Calculated properties

r2SCAN gives Ni2Si (Pnma) (Co2Si-type structure, axes b < a < c, in shear on (010) along [001], other stresses relaxed) a stiffness of the softest long-wavelength acoustic wave (at 14% shear strain) of 11.6 GPa.